crystal; space group; method; mean imaginary part of the interband dielectric function from 800 to 2500 nm
Pt8V; I4/mmm, No. 139; r2SCAN meta-GGA; 86
Pd4BaP2; Cmmm, No. 65; r2SCAN meta-GGA; 25